DFT results

monoclinic Tl2Te3 (dithallium tritelluride) (C2/c), (100) surface, outermost layer Tl, subsurface Te, from the bulk band edges
functional: r2SCAN+rVV10
electron affinity: 3.7 eV

Sr2Ge3O8 (C2/m), (100) surface, ending in Sr over O, from the bulk band edges
functional: DFT-HSE06
electron affinity: -1.3 eV

triclinic F2NbS2(2-12) (P-1), outermost layer 2 F (out of SF2), subsurface S (out of Nb2S2), SF2, Nb2S (out of Nb2S2), S (out of SF2) and SF2, from the bulk band edges
functional: DFT-HSE06
electron affinity: 3.9 eV

orthorhombic CoCs2F6K(110) (Immm), outermost layer half a layer of Cs, subsurface F, from the bulk band edges
functional: r2SCAN+U
electron affinity: 3.2 eV

monoclinic SSe2Zn3(101) (Cc), outermost layer SSe2Zn3, subsurface SSe2Zn3, from the bulk band edges
functional: DFT-HSE06
electron affinity: 3.7 eV

trigonal ordered Mg0.5Zn0.5Se(10-10) (P3m1), outermost layer ZnSe, subsurface MgSe, from the bulk band edges
functional: r2SCAN+rVV10
electron affinity: 4.3 eV

monoclinic AgAsBaS3(110) (C2/m), outermost layer BaAgS, subsurface S, from the bulk band edges
functional: DFT-HSE06
electron affinity: 3.4 eV

β-gallium(II) sulfide(0001) (P63/mmc), outermost layer S, subsurface Ga, from the bulk band edges
functional: r2SCAN+rVV10
electron affinity: 3.9 eV